HfCl4 adsorbed on a full inhibitor layer of methanesulfonic acid (bound by MeSO3H + OH* → CH3SO3* + H2O; 3.4 per nm²), less one molecule per cell, on amorphous SiO2 with 4.1 OH/nm² (supercell area of 1.45 nm²) was studied in transition-state theory on optB88-vdW//r2SCAN+rVV10 (remark: not checked against measurements; one patch of a glass that a learned potential made; the slab has a lower form; with estimated vibrations), where its activation energy for molecular desorption from the Arrhenius equation at 250 °C equals 1.15 eV, its lg(k_des/s⁻¹), molecular desorption, T = 150 °C equals 4.1, its lg(k_des/s⁻¹), molecular desorption, T = 250 °C equals 6.8 and its lg(k_des/s⁻¹), molecular desorption, T = 350 °C equals 8.6.